polar o-Hf0.5Zr0.5O2 with 6.25% of the cations replaced by Al and 1.56% of the O sites left vacant as compensation, (111) film with ε_xx = ε_yy = 0% in the film plane, one Hf15Zr15Al2O63 SQS supercell, homogeneous reversal via space group Pbcm, O atoms traversing the cation planes by r²SCAN+rVV10 => cell volume per cation at the saddle point 32.61 Å^3, calculated band gap E_g (at the transition state) 3.78 eV
antipolar o-ZrO2 (Pbca) with 12.5% of cation sites occupied by In and 12.5% by Nb, zero external stress, random alloy modelled by one Zr24In4Nb4O64 SQS by r²SCAN+rVV10 => V per cation 33.38 Å^3
Si-doped antipolar orthorhombic Pbca Hf0.5Zr0.5O2 with 6.25% of the cation sites occupied by Si, epitaxially strained to the (001) plane of the polar phase at -3% biaxial strain, in its own lowest-energy orientation, single Hf15Zr15Si2O64 SQS by r²SCAN+rVV10 => V per cation 32.68 Å^3, mean in-plane stress (tensile positive) -1.8 GPa
polar orthorhombic (Pca21) HfO2 with Al on 6.25% of the cation sites, Si on 3.12% of the cation sites and compensating vacancies on 1.56% of the O sites, stress-free, one quasi-random Hf29Al2SiO63 cell, uniform polarization reversal through the tetragonal structure by r²SCAN+rVV10 (remark: the tetragonal structure is distorted) => cell volume per cation at the saddle point 32.95 Å^3, calculated band gap E_g (at the transition state) 4.14 eV